Q: What does optB88-vdW//rev-vdW-DF2 give for decomposition of SiH$_3$Cl* to SiH$_3$* + Cl* on Co/Si-terminated CoSi(100) preloaded with 8.5 Cl/nm² (1.17 nm² cell) (remark: the same calculation in rev-vdW-DF2 missed its lab check on clean surfaces' barriers; the saddle has no imaginary mode on a rigid slab; the layer rearranges into a higher form than its reference, and a lower one may exist; it binds differently on the clean surface)?
A: The transition-state destabilization relative to the clean surface, both energies referenced to the gas (positive = less stable) is 4.42 eV.

Q: What does ωB97X-D3(BJ) give for the transition state of the gas-phase abstraction Cu(Me-amd) + Cl → Cu(CH3NC(CH3)NCH2) + HCl (doublet path; Me-amd: N,N'-dimethylacetamidinate)?
A: The abs(ν$_{imag}$) is 199 cm^-1, the r(Cu–Cl) for the extra bond linking the two reactants is 2.32 Å, the Cu-Cl MBO (additional reactant–reactant bond) is 0.43, the Σq_Hirshfeld (atoms of reactant 1) is 0.03 e and the fragment spin population of reactant 1 is 0.95.

Q: What does harmonic transition-state theory on r²SCAN+rVV10//rev-vdW-DF2 give for the surface reaction Rh(hfac)(CO)$_2$* -> Rh(hfac)(CO)* + CO* over the (111) facet of Rh precovered with 7.6 O per nm² (1.57 nm² cell, hfac: hexafluoroacetylacetonate) (remark: the same calculation in rev-vdW-DF2 missed its lab check on clean surfaces' barriers; the layer has a lower arrangement that the search missed; the layer rearranges into a higher form than its reference, and a lower one may exist; the search may have missed a lower arrangement of the layer; the slab's lower magnetic state isn't used; may be too fast, as any rise to the separated fragments isn't counted)?
A: The base-10 logarithm of the reaction probability per incident gas molecule at 300 °C, if not blocked by the layer is 0.0.

Task: estimate the r²SCAN+rVV10 result for HfO$_2$ in the orthorhombic Pbcn structure with 3.12% Ba and 6.25% Nb substitution on the cation sublattice (stress-free, one quasi-random Hf29Nb2BaO64 cell).
Answer: cell volume per cation 36.52 Å^3

Q: What does r²SCAN give for Pd incorporated on the Ga sublattice in CuAu-I ordered In$_{0.5}$Ga$_{0.5}$As (net spin 0 μB at charge +1 and 1 μB at charge 0) (remark: such values missed their lab check)?
A: The Franck–Condon relaxation energy in charge state +1 after a vertical transition from charge state 0 is 0.04 eV, the S (q = +1, from the q = 0 geometry) is 2.3, the effective phonon frequency ħΩ for charge state +1 in the +1/0 configuration coordinate diagram is 12 meV, the Franck–Condon relaxation energy in charge state 0 after a vertical transition from charge state +1 is 0.04 eV, the S (q = 0, from the q = +1 geometry) is 2.4 and the effective phonon frequency ħΩ for charge state 0 in the +1/0 configuration coordinate diagram is 13 meV.

Q: What does HSE06 give for vanadium incorporated on the In sublattice in tetragonal ordered In$_{0.5}$Al$_{0.5}$P (space group P$\bar{4}$m2, no. 115) (remark: this method missed its lab check on levels)?
A: The luminescence band width at 300 K for capture of a hole by the defect with charge -1 is 0.26 eV.

Task: estimate the RPBE + transition-state theory with r²SCAN vibrations result for tetragonal WSi$_2$ (tungsten silicide) (space group I4/mmm, no. 139) (0.2 at.% excess Si) (remark: the same calculation in r2SCAN missed its lab check on diffusion in compounds; a lower path may exist; may not be converged with the cell's size).
Answer: activation energy for net-transport (non-tracer) diffusion of whole formula units along the c axis at 300 °C 7.07 eV, base-10 logarithm of the formula-unit diffusion coefficient for net, non-tracer transport parallel to c, in cm²/s, at 100 °C -94.7, base-10 logarithm of the formula-unit diffusion coefficient for net, non-tracer transport parallel to c, in cm²/s, at 300 °C -61.4 and base-10 logarithm of the formula-unit diffusion coefficient for net, non-tracer transport parallel to c, in cm²/s, at 400 °C -52.2

Q: What does r²SCAN+rVV10 give for antipolar orthorhombic (Pbca) ZrO2 with Ti on 12.5% of the cation sites (clamped to the polar phase's (001) plane at -2% biaxial strain, in its own lowest orientation, one quasi-random Zr28Ti4O64 cell)?
A: The effective coordination of Ti atoms is 6.3, the average bond length l$_{av}$ of Ti is 2.041 Å, the effective coordination of Zr atoms is 6.8, the average bond length l$_{av}$ of Zr is 2.146 Å, the effective coordination of O atoms is 3.4 and the average bond length l$_{av}$ of O is 2.126 Å.

Task: estimate the RPBE on rescaled r²SCAN geometries result for a free-standing 1.27 nm thick (101) film of Os2Al3 (space group I4/mmm) (21 atomic layers, both faces Al-terminated and cut 0.59 Å above the next Al layer, 300 K, current along [1-1-1]) (remark: not checked against measurements; functionals differ widely on its moments).
Answer: ballistic Landauer conductance per width 4.52 G₀/nm, specific ballistic conductance G$_b$/A 0.272 ×10¹⁵ S/m², Sharvin conductance per unit area relative to the bulk value 0.908, ratio of electrical conductivity to that of the bulk for a common constant relaxation time 0.646 and percentage of ballistic conductance carried by majority-spin electrons 46 %

Q: What does PBEsol give for a single Na adatom on monolayer 1T-ZrS2 (remark: the same calculation in r2SCAN+rVV10 missed its lab check on barriers)?
A: The hopping diffusion barrier E$_{hop}$ along the lowest-barrier direction is 0.136 eV.

Q: What does r²SCAN-D4//ωB97X-D3(BJ) give for the gas-phase dissociative electron attachment e⁻ + Ga(OH)(Me-amd)2 → Ga(OH)(Me-amd) + Me-amd⁻ (Me-amd: N,N'-dimethylacetamidinato) (remark: not checked against measurements)?
A: The minimum energy thermochemically required for the reaction at 0 K is 1.89 eV.

Q: What does LC-ωPBE-D3(BJ)/SMD//B3LYP-D4 give for the cleavage of the Sn–O bond by aqueous OH⁻ in the Sn(OH)$_2$F-OSn(OH)$_3$ cluster model of SnO$_2$ (3 further explicit waters, etchant at 1 mol/L, hydrolysis) (remark: this method missed its lab check; includes the metal's uptake of water; the metal may hold too few waters; forms with a further bridge, which can be much lower, were left out)?
A: The relative Gibbs energy of the pre-reactive complex (25 °C, separated reactants as zero) is -169.7 kJ mol⁻¹ and the ΔG$_{TS}$ relative to the free reactants for Sn–O bond scission at 25 °C is -122.4 kJ mol⁻¹.

Task: estimate the HSE06 ΔSCF on r²SCAN geometries result for Sn incorporated on the Zn sublattice in zinc blende ZnS (charge +2, atom: Zn with 4 S at 2.30 to 2.44 Å, 3.9 Å from the defect) (remark: such values missed their lab check, which had only other elements).
Answer: Zn 2p core-electron binding energy shift (ΔCEBE) relative to the pristine lattice 0.87 eV

Q: What does PBEsol on HSE06 geometries give for C incorporated on the O sublattice next to Ti incorporated on the Hf sublattice in orthorhombic HfO$_2$ (hafnium oxide) (space group Pca2$_1$, no. 29) (charge +1, spin 1/2, on the O site with 3 Hf at a mean 2.10 Å, about C1 symmetry, nucleus: Ti with 6 O at 1.92 to 2.20 Å and 1 C at 1.94 Å, part of the defect, 1.94 Å from the atom with the most spin) (remark: not checked against measurements; this charge is never the stable one; the electron may be partly the host's own)?
A: The ⁴⁷Ti quadrupolar coupling constant is -56.3 MHz.

Q: What does RPBE on r²SCAN geometries give for dissolved Co in Ni3Si (space group Pm-3m) (rich limits set by the pure elements or spontaneous vacancies, ignoring other compounds) (remark: not checked against measurements)?
A: The equilibrium interstitial diffusion activation energy Q in the Ni-rich limit, measured from its lowest-energy site is 3.38 eV and the equilibrium interstitial diffusion activation energy Q in the Si-rich limit, measured from its lowest-energy site is 3.95 eV.

Q: What does ωB97M-V//ωB97X-D3(BJ) give for the gas-phase dissociative electron attachment e⁻ + Sc(NH2)(OiPr)2 → Sc(OiPr)2⁻ + NH2 (remark: not checked against measurements)?
A: The minimum energy thermochemically required for the reaction at 0 K is 3.56 eV.